Computed values

Q: What does r2SCAN + Boltzmann transport with electron-phonon scattering give for YPd2In in Fm-3m (remark: this method missed its lab check; the lattice has imaginary phonons at 295 K in one or more functionals; the phonons aren't converged)?
A: The phonon-limited resistivity at 295 K is 22.5 μΩ cm and the electron mean free path at 295 K, as ρλ over the phonon-limited resistivity is 4.68 nm.